Computed values

r2SCAN+rVV10 predicts that the reaction Si-O + H2 → Si-H + H-O of one molecule with one Si-O bond in normal-density SiO2 continuous random network generated by bond switching (at the top of the barrier, for one 1.64 Å bond picked for a low TS, first shell of attacked Si: 4 O, of leaving O: 2 Si, angle at that O: 129°) (remark: the glass is a bond-switching model) has a wavenumber of the imaginary mode with the remaining glass immobilised of 1100 1/cm, an internuclear distance r between the attacked silicon and the leaving oxygen of 1.84 Å, a Si–H attack distance (target atom to the attacking atom of the molecule) of 1.65 Å, a distance between the molecule's attacking and transferred hydrogen atoms of 1.15 Å and a distance between the leaving O and the transferred H of 1.13 Å.
DD-r2SCAN predicts that Ir on Zr's site in monoclinic ZrO2 (P21/c) (net spin 0 μB at charge -1 and 1 μB at charge -2) (remark: a lower electronic state was found; one charge is never the lowest (negative U); one vibration describes it poorly; from an extrapolated curve; such values missed their lab check) has a HR factor, q = -2, starting at the q = -1 geometry of 100.
r2SCAN on HSE06 geometries gives S on O's site in wurtzite ZnO (P63mc) (charge +1, spin 1/2, about C1 symmetry, nucleus: Zn with 3 O at 1.95 to 1.96 Å and 1 S at 2.26 Å, 2.26 Å from the atom with the most spin) (remark: this charge is never the stable one; not fully relaxed; probably depends on the cell's size; sensitive to the k-mesh) an eQV_zz/h (⁶⁷Zn) of 9.92 MHz and a net spin within the atom's Voronoi cell of 0.006 electrons.
HSE06 ΔSCF on r2SCAN+rVV10 geometries gives a Cl atom (in Cl2HSi; bonded to Si, and to Ga of the surface) of reacted SiHCl3 (split into Cl2HSi (on Ga and N) and Cl (on Ga)) on bare GaN(10-10) (coverage 1.01 per nm²) (remark: its lab check passed, but had no case like this; other products may be lower) a Cl 2p3/2 BE (vs. E_vac of the adsorbate-free surface, one-point calibration to experiment) of 205.27 eV.
r2SCAN molecular dynamics gives a recoiling Hf atom in HfO2 (monoclinic baddeleyite structure, axes a < b < c, β = 99°, bonded to 7 O, 192-atom cell at 0 K, kicked along [-1 -0.09 0.02], 47° from pointing at a bonded neighbour, on a line that passes 0.8 Å from the O atom 3.5 Å ahead) a maximum displacement of the primary knock-on atom after a recoil of 35.7 eV of 3.43 Å, a maximum displacement of the primary knock-on atom after a recoil of 42.8 eV of 3.69 Å, a maximum displacement of the primary knock-on atom after a recoil of 46.9 eV of 3.81 Å and a maximum displacement of the primary knock-on atom after a recoil of 51.4 eV of 4.86 Å.
DD-PBE0 on HSE06 geometries predicts that an interstitial calcium atom (Ca_i) in silicon (charge 0, spin 1, about C3v symmetry, nucleus: Si with 4 Si at 2.34 to 2.36 Å, 4.56 Å from the atom with the most spin, mean of 6 alike) (remark: probably depends on the cell's size) has a net spin within the atom's Voronoi cell of 0.012 electrons.
LAK with a full core hole on r2SCAN geometries gives an O atom (neighbours In at 2.06 Å (which has 5 O), In at 2.08 Å (4 O), In at 2.09 Å (5 O)) in a-In-Zn-O (cation ratio In:Zn = 1:2) (defect-free, melt-quenched sample 2, broadened by 1 eV, energy scale aligned to the experimental peak of ZnO) (remark: such values missed their lab check; a learned potential made the glass) an O K-edge absorption onset at a cross section of 0.25 Mb of 531.54 eV, a spectral centroid E_c of the oxygen K-edge absorption in the range 528 to 548 eV of 538.16 eV, an E_peak (O K-edge XAS, peak 1 of 3) of 533.2 eV, an O K-edge absorption peak energy (2nd of 3 peaks) of 537.1 eV and a hν at O K-edge XAS peak 3 of 3 of 544.7 eV.
HISS predicts that a Si vacancy near the interface of HfO2/SiO2 on Si(110) (2.8 Å into the Si from interface 1, the upper (110) face of Si against SiO2, at a site bonded to 4 Si) (remark: one site in one model; includes a wider rearrangement of the stack; the same calculation in HSE06 missed its lab check) has a U_eff (q = 0) of 1.84 eV.
binary-encounter-Bethe (BEB) theory on G0W0 levels//ωB97X-D3(BJ) gives gaseous Si(CF3)2 (name: bis(trifluoromethyl)silicon) (remark: not checked against measurements) an E(σ_max) for electron-impact ionization of 106 eV.
PBEsol ΔSCF on r2SCAN+rVV10 geometries predicts that an N atom (bonded to H and 2 C, and to Al of the surface) of intact adsorbed HNEtMe on bare α-Al2O3 (0001) substrate (θ = 0.73 nm⁻²) has a N 1s BE (vs. E_vac of the adsorbate-free surface, one-point calibration to experiment) of 406.14 eV.
rev-vdW-DF2//r2SCAN+rVV10 predicts that the reaction AlMe2(OiPr) → AlMe(OiPr)* + Me* (dissociative adsorption) on pristine Co(0001) surface (0.84 nm² surface cell) (remark: not checked against measurements) has an adsorption energy prior to reaction, negative for binding of -1.58 eV, a product energy referenced to the separated reactants of -1.95 eV and an E_rxn at the most stable site found (product vs. separated reactants) of -2.01 eV.
r2SCAN+rVV10 gives an N atom (bonded to H and 2 C, and to Si of the surface; donating an H bond to N) of intact adsorbed HNMe2 on amorphous Si3N4 with 4.3 F and 4.3 NH per nm² (coverage 0.86 per nm²) (remark: one small patch, and a learned potential made the glass; the surface is metastable, as it has a lower form) a nitrogen–hydrogen bond length of 1.03 Å, a nitrogen–carbon bond length of 1.48 Å, an adsorbate–surface N–Si bond length of 2.05 Å, a H···N distance of the donated hydrogen bond of 2.04 Å and a height above the topmost non-hydrogen atom of the adsorbate-free surface of 0.1 Å.
r2SCAN+rVV10 gives GeO2(110) (rutile, initially clean) following 1:2 O-to-Br exchange of 0.9 O/nm² (1.07 nm² surface cell) (remark: sensitive to the slab's thickness) a Bader charge state (average net charge) of newly added Br attached to 1 Ge of -0.44 e and a d(Br-Ge), mean for added Br bonded to 1 Ge of 2.322 Å.
r2SCAN meta-GGA gives the tellurium–carbon complex (Te_As–C_As) in aluminum arsenide (charge 0, Cs symmetry, local vibrational mode: the 11th highest of 13 found about its light atoms, mostly of atoms other than the defect's C, in a phonon gap) (remark: its lab check passed, but had no case like this; further local modes may be missing) an ω_harm of 261 1/cm and a harmonic vibrational wavenumber after ¹²C → ¹³C isotopic substitution of the defect's C of 260 1/cm.
LC-ωPBE-D3(BJ)/SMD//B3LYP-D4 predicts that aq. H2O2 oxidation of Si(GeH3)(OH)2-GeH3 (Si-Ge bond, SiGe cluster model) (oxidation in a single concerted step, etchant 1 M, no additional explicit water) (remark: this method missed its lab check; ωB97M-V's barriers for Ge and SiGe are far above those from measured etch rates) has a Gibbs free energy barrier at 25 °C (largest rise from the reactants or any preceding minimum) of 159.8 kJ/mol and a log₁₀(k_TST/s⁻¹) per bond (25 °C, [etchant] = 1 M) of -15.2.
RPBE on r2SCAN geometries predicts that hafnium on the zirconium site (Hf_Zr) in zirconium diboride (P6/mmm) (rich limits from the elemental reference phases or the onset of spontaneous vacancy formation, neglecting secondary compound phases) (remark: not checked against measurements; may not be converged with the cell's size) has a dissolution energy of Hf from bulk Hf (Zr-rich) of 0.05 eV and a dissolution energy of Hf from bulk Hf (B-rich) of -2.94 eV.